First-principles data

## ordered Rb0.5K0.5Ba0.5Sr0.5I3 (R3)
MACE-MPA-0 (machine-learned potential) results
modulus of rigidity (Hill average): 3.99 GPa
VRH-averaged elastic modulus E: 10.89 GPa
elastic modulus C11: 20.04 GPa
elastic modulus C12: 11.97 GPa
elastic modulus C13: 11.21 GPa
elastic modulus C33: 14.20 GPa

## AgSiAs (R3m)
PET-OMat-S (machine-learned potential) results
modulus of rigidity (Hill average): 31.13 GPa
VRH-averaged elastic modulus E: 78.70 GPa
elastic modulus C11: 94.35 GPa
elastic modulus C12: 19.47 GPa
elastic modulus C13: 23.62 GPa
elastic modulus C33: 211.5 GPa

## ZnCu3O4 (Pmm2)
rVV10 results
remark: doubtful
modulus of rigidity (Hill average): 24.83 GPa
VRH-averaged elastic modulus E: 67.77 GPa
Poisson's ratio (Voigt–Reuss–Hill average): 0.364

## NaBiSSe (R3m)
PBEsol results
modulus of rigidity (Hill average): 23.96 GPa
VRH-averaged elastic modulus E: 60.05 GPa
elastic modulus C11: 84.47 GPa
elastic modulus C12: 25.41 GPa
elastic modulus C13: 24.58 GPa